First-principles data

elementary step TaNI4* → TaNI3* + I* on the N-terminated (10-11) surface of ε-phase TaN / rev-vdW-DF2 / tantalum-iodine distance in the activated complex (bond being broken) 3.40 angstrom / modulus of the imaginary harmonic frequency of the transition structure on a rigid slab 18 cm-1 / q_ads(TS), net Bader charge -1.41 e / ZPE difference between transition state and initial state 0.00 eV